DFT results

Calculations on a vacuum-separated Hf0.5Zr0.5O2 (-101) slab containing 16 cation layers and constructed from the monoclinic structure (space group P21/c) (alternating Hf and Zr planes, bare surfaces) with r²SCAN+rVV10 (remark: not checked against measurements) yield a surface energy σ (mean of both faces) of 1.75 J m-2, an energy above the bulk monoclinic (P21/c) polymorph of 238.4 meV per cation and an absolute value of the vacuum-level discontinuity across the film of 0.00 eV.

With one-shot HSE06 on r²SCAN+rVV10 orbitals and geometries, we obtain for a vacuum-separated HfO2 (100) slab containing 6 cation layers and constructed from the monoclinic structure (space group P21/c) (with 1 adsorbed NH3 per face in a 27 Å² surface unit cell) (remark: not checked against measurements) a surface energy σ (mean of both faces, relative to the crystal and free NH3 at 0 K) of 0.97 J m-2, a total energy referenced to the bulk monoclinic (P21/c) crystal and isolated NH3 molecules at T = 0 K of 274.4 meV per cation and an E_ads per NH3 on the clean slab (negative if exothermic) of -1.454 eV.

Calculations on a vacuum-separated ZrO2 (001) slab containing 6 cation layers and constructed from the monoclinic structure (space group P21/c) (with 2 adsorbed NH3 per face in a 27 Å² surface unit cell) with LDA on r²SCAN+rVV10 geometries (remark: not checked against measurements) yield a surface energy σ (mean of both faces, relative to the crystal and free NH3 at 0 K) of 0.04 J m-2, a total energy referenced to the bulk monoclinic (P21/c) crystal and isolated NH3 molecules at T = 0 K of 12.6 meV per cation and an E_ads per NH3 on the clean slab (negative if exothermic) of -1.503 eV.